Simulation summary

When CaMgP₄Pb₂ (space group Ama2, #40) is calculated with rSCAN, the calculated bandgap is 0.0 eV.
When InKMo₂O₈ (space group P3̄m1, #164) is calculated with optB88-vdW, the calculated bandgap is 4.2 eV.